Formula, Symmetry, Functional, Remark, Result
URu4B4, I41/acd, r2SCAN, -, D(EF) 0.056 per eV per atom
La2CoRuSi2, "P-4m2, No. 115", r2SCAN, "metallic, and in good metals electrons carry most of the heat", B/G 1.48; vl 4.22 km/s; transverse sound velocity 2.52 km/s; vm 2.79 km/s; characteristic Debye temperature Θ 302 K; lower limit of lattice thermal conductivity 0.68 W/(m·K)
SmCo4B, "P6/mmm, No. 191", r2SCAN, -, Vzz at the B nucleus -0.43 ×10²¹ V/m²; EFG asymmetry parameter η at the B site 0.51; B quadrupolar coupling constant CQ (absolute value) 0.426 MHz; position of the highest-frequency peak in the boron NQR spectrum 0.222 MHz
BaCo2(PO4)2, "R-3, No. 148", r2SCAN+U, -, CBM effective mass 6.60 m_e
LaIrPdGe2, "P4/nmm, No. 129", r2SCAN, -, 5d-projected local density of states at the Fermi level per eV per lanthanum atom 0.67; 4f-projected local density of states at the Fermi level per eV per lanthanum atom 0.076; 5d-projected local density of states at the Fermi level per eV per iridium atom 0.45; 4d-projected local density of states at the Fermi level per eV per palladium atom 0.32; 4s-projected local density of states at the Fermi level per eV per germanium atom 0.039; 4p-projected local density of states at the Fermi level per eV per germanium atom 0.43
ErNiSi3, "Cmmm, No. 65", r2SCAN, -, modulus of rigidity (G) 94.2 GPa; elastic modulus 228 GPa; Poisson's ratio 0.21; volumetric mass density 6.47 g/cc; bulk modulus of elasticity 130 GPa; A^U 0.12
Rb2HgU3Se8, P1, r2SCAN+rVV10, -, Rb 4p orbital occupancy per atom 6.0; normalized first moment of the occupied Rb 4p projected density of states about the VBM -11.01 eV; Hg 5d orbital occupancy per atom 10; normalized first moment of the occupied Hg 5d projected density of states about the VBM -5.57 eV; U 6d orbital occupancy per atom 2.5; U 5f orbital occupancy per atom 2.8
CsTbTe2, P63/mmc, r2SCAN+rVV10, -, DOS effective mass md* of the conduction band 1.2 m_e; effective DOS Nc (T = 300 K) 3.2e+19 cm⁻³; CB1–CB2 separation 0.19 eV; hole effective mass 0.64 m_e; hole DOS effective mass 2.4 m_e; hole effective density of states (Nv) at 300 K 9.4e+19 cm⁻³